TaNa3SeS3 [R3c, No. 161] was studied in DD-r²SCANH with spin-orbit coupling, where its DD-r²SCANH E_g(min. direct) − E_g(fundamental) equals 0.00 eV. the Cd2LaKTe2S2 (11-22) surface [P-3m1, No. 164] was studied in r²SCAN+rVV10, where its surface energy per unit area equals 0.55 J m⁻². Co4Mn3As4 [P-43m, No. 215] was studied in a learned potential, Reuss's bound at 300 K, on a structure that the potential relaxed and DFT didn't, where its Reuss bulk modulus at 300 K from a machine-learning interatomic potential equals 101.8 GPa. Within r²SCAN, the Sc4Nd3CaTe8 (20-21) surface [P-3m1, No. 164] is found to have a surface energy per unit area of 0.77 J m⁻².